Calculated properties

We ran r2SCAN+rVV10 on the band of the rock of CH3 bonded to N (the 2nd highest in wavenumber of 4 such; one mode per cell) at the reacting site after the step N-H* + Hf(NMe2)4 → N-Hf(NMe2)3* + HNMe2 on amorphous Si3N4 with 4.3 NH2/nm² and 4.3 NH/nm² (supercell cross-section 1.2 nm²) (remark: such values missed their lab check in r2SCAN+rVV10; one small patch, and a learned potential made the glass; the product may have lower forms) and found that its harmonic wavenumber is 1216 cm-1.

We ran DFT (PBEsol) on the band of the Si-Si stretch of SiH2 bonded to two Si (mixed with the Si-Si stretch of SiH3 bonded to Si; one mode per cell) at the reacting site after the step Si2H6(g) → Si2H5* + H* (at an adatom and the nearest rest atom (bare Si and bare Si)) on adsorbate-free Si(111)-2×2 surface with adatoms (supercell cross-section 1.5 nm²) (remark: the product may have lower forms) and found that its harmonic wavenumber is 457 cm-1.

We ran r2SCAN meta-GGA on a sulfur–beryllium defect pair (SP–BeIn) in zinc-blende indium phosphide (charge 0, C3v symmetry, local vibrational mode: the highest of 6, 2-fold degenerate) and found that its harmonic wavenumber is 472 cm-1 and its harmonic wavenumber (64-site cell, one k-point) is 480 cm-1.

When a silicon–calcium defect pair (SiZr–CaZr) in m-zirconia (charge -2, C1 symmetry, local vibrational mode: the 3rd highest of 3) is calculated with RPBE at r2SCAN's lattice (remark: its lab check passed, but had no case like this; may lie within the host's longitudinal optical band), the harmonic wavenumber is 804 cm-1.

We ran DFT (PBEsol) on the band of the umbrella of CH3 bonded to Si (2 modes per cell) at the reacting site after the step O-H* + SiMe3(NEt2) → O-SiMe2(NEt2)* + CH4 on OH-terminated α-cristobalite SiO2(101) with 4.9 single Si-OH groups per nm² (supercell cross-section 1.6 nm²) (remark: such values missed their lab check in r2SCAN+rVV10; the product may have lower forms) and found that its harmonic wavenumber (intensity-weighted mean) is 1218 cm-1.

When the band of the O-H stretch of OH bonded to Hf and La (one mode per cell) at the reacting site after the step O-HfCl3* + H2O → O-HfCl2(OH)* + HCl (earlier: HfCl4 binds at O-H and loses Cl as HCl) on hydroxylated hexagonal La2O3(0001) surface with 10.0 OH/nm² (supercell cross-section 1.2 nm²) is calculated with DFT (PBEsol) (remark: such values missed their lab check in r2SCAN+rVV10; one of several forms of this termination; the product may have lower forms), the harmonic wavenumber is 3708 cm-1.

We ran rev-vdW-DF2 on the band of the Hf-F stretch of F bonded to Hf and Mo (the higher in wavenumber of 2 such; 2 modes per cell) at the reacting site before the step O-MoF5* + H2O → O-MoF4(OH)* + HF (earlier: MoF6 binds at O-H and loses F as HF) on hydroxylated monoclinic HfO2(-111), with 2.3 terminal OH and 2.3 bridging OH per nm² (1.3 nm² cell) (remark: such values missed their lab check in r2SCAN+rVV10; other bonds also changed, which the equation doesn't show; less sure, as it couples to atoms that were held) and found that its harmonic wavenumber (intensity-weighted mean) is 451 cm-1.

We ran r2SCAN+rVV10 on the band of the up-and-down vibration of H bonded to three Ru (mixed with the in-plane vibration of H bonded to three Ru; one mode per cell) at the reacting site after the step BH3 → BH2* + H* on bare Ru(0001) (1.0 nm² cell) (remark: such values missed their lab check in r2SCAN+rVV10; the product may have lower forms) and found that its harmonic wavenumber is 1262 cm-1 and its harmonic wavenumber with D in place of H is 896 cm-1.

We ran RPBE at r2SCAN's lattice on oxygen substituting for antimony (OSb) in cubic gallium antimonide (charge +1, C3v symmetry, local vibrational mode: the highest of 3, 2-fold degenerate) and found that its harmonic wavenumber (64-site cell, one k-point) is 353 cm-1.

When the band of the symmetric Mo-C stretch of C bonded to three Mo and O (one mode per cell) at the reacting site after the step W(CO)6 → W(CO)5* + CO* on bare Mo(110) (1.1 nm² cell) is calculated with rev-vdW-DF2 (remark: such values missed their lab check in r2SCAN+rVV10; the product may have lower forms), the harmonic wavenumber is 515 cm-1.

When Be on Al's site next to a vacancy of As in zinc-blende AlAs [F-43m] (charge +2, C3v symmetry, local vibrational mode: the highest of 2 found about its light atoms, 2-fold degenerate) is calculated with r2SCAN meta-GGA, the harmonic wavenumber is 557 cm-1 and the harmonic wavenumber (64-site cell, one k-point) is 561 cm-1.

We ran DFT (PBEsol) on the band of the Si-O stretch of O bonded to Al and Si (mixed with the Al-O stretch of O bonded to Al and Si; one mode per cell) at the reacting site after the step O-H* + SiMe3(NMe2) → O-SiMe3* + HNMe2 on AlN(10-10), with one OH on each top Al and one H on each top N (0.9 nm² cell) (remark: the product may have lower forms) and found that its harmonic wavenumber is 1004 cm-1.

We ran rev-vdW-DF2 on the band of the umbrella of CH3 bonded to O (mixed with the antisymmetric deformation of CH3 bonded to O; 2 modes per cell) at the reacting site after the step O-H* + SiPh(OMe)3 → O-SiPh(OMe)2* + MeOH on surface-hydroxylated α-Al2O3(0001) with bridge-bonded OH at an areal density of 15.3 nm⁻² (supercell cross-section 1.4 nm²) (remark: such values missed their lab check in r2SCAN+rVV10; the product may have lower forms) and found that its harmonic wavenumber (intensity-weighted mean) is 1425 cm-1.

We ran HSE06 at r2SCAN's lattice on interstitial N in zinc-blende GaAs [F-43m] (charge +1, Cs symmetry, local vibrational mode: the 2nd highest of 3) (remark: the structure may be metastable in r2SCAN) and found that its harmonic wavenumber (64-site cell, one k-point) is 703 cm-1.

We ran r2SCAN meta-GGA on a hydrogen–hydrogen defect pair (H_i–H_i) in c-boron nitride (charge 0, C3v symmetry, local vibrational mode: the 3rd highest of 3, a bend or wag of H across its bond to B, 2-fold degenerate) and found that its harmonic wavenumber is 1866 cm-1, its harmonic wavenumber (from the fewer displacements used to compare functionals) is 1872 cm-1 and its harmonic wavenumber (D in place of H at both of the defect's H) is 1372 cm-1.

When a silicon–nitrogen defect pair (SiHf–NO) in hafnon (hafnium silicate) (charge 0, Cs symmetry, local vibrational mode: the 2nd highest of 3, mostly of atoms other than the defect's Si and N, in a phonon gap) is calculated with r2SCAN meta-GGA (remark: its lab check passed, but had no case like this; may depend on the cell's size and k-points), the harmonic wavenumber is 801 cm-1.